Simulation summary

When Sb replacing Si (Sb_Si) in orthorhombic silicon(IV) selenide (1 in 16) is calculated with N12, the net spin moment of the cell is 1 μB and the largest spin moment on one atom is 0.194 μB.
We ran r²SCAN+D3(BJ)-ATM on Cd substituting for Al (site 1 of 5) in Ga3Al5N7P in P3m1 (1 in 15) (remark: doubtful) and found that its net spin moment of the cell is 0.120 μB and its largest spin moment on one atom is 0.026 μB.
When a neutral Al-site vacancy (V_Al) (site 2 of 2) in ordered Ga0.4Al0.6As in C2 (40-atom cell) is calculated with r²SCAN+D3(BJ)-ATM, the net spin moment of the cell is 3 μB and the largest spin moment on one atom is 0.315 μB.
We ran N12 on Ti replacing In (Ti_In) in ordered CuIn0.5Al0.5SSe in P1 (1 in 4) and found that its net spin moment of the cell is 1 μB and its largest spin moment on one atom is 0.838 μB.
When Ag replacing Sr (Ag_Sr) in SrBa2TeO6 in R-3 (1 in 4) is calculated with mBJ, the net spin moment of the cell is 1 μB and the largest spin moment on one atom is 0.433 μB.
We ran r²SCAN+D3(BJ)-ATM on a neutral Te antisite on the Ga site (Te_Ga) (site 4 of 4) in ordered GaTe0.25S0.75 in P3m1 (32-atom cell) (remark: doubtful: the moment doesn't fit the electron count, so bands are partly filled on this k-mesh) and found that its net spin moment of the cell is 1.221 μB and its largest spin moment on one atom is 0.196 μB.
When Ni replacing Mg (Ni_Mg) in CaIrO3-type magnesium metasilicate (1 in 10) is calculated with DFT-LDA, the net spin moment of the cell is 2 μB and the largest spin moment on one atom is 1.476 μB.
We ran HSE06 hybrid DFT on a neutral Co-site vacancy (V_Co) in CoRh7 in Fm-3m (32-atom cell) (remark: not the ground state; doubtful) and found that its net spin moment of the cell is 13.03 μB.
When a neutral Al-site vacancy (V_Al) in a sheet of AlNaP2Se6 (40-atom cell) is calculated with GGA-PBEsol, the net spin moment of the cell is 1 μB and the largest spin moment on one atom is 0.086 μB.
When a neutral Ge-site vacancy (V_Ge) (site 5 of 5) in ordered Si0.5Ge0.3125Sn0.1875 in P3m1 (64-atom cell) is calculated with r²SCAN+rVV10 (remark: doubtful: the moment doesn't fit the electron count, so bands are partly filled on this k-mesh), the net spin moment of the cell is 0.676 μB and the largest spin moment on one atom is 0.199 μB.
When Zn replacing N (Zn_N) in copper(I) tetracyanoborate in P-43m (1 in 16) is calculated with rMS-RPBEl, the net spin moment of the cell is 3 μB and the largest spin moment on one atom is 0.900 μB.
When a neutral Mn vacancy in MnPt7 in I4/mmm (32-atom cell) is calculated with HSE06 hybrid DFT (remark: doubtful), the net spin moment of the cell is 15.55 μB.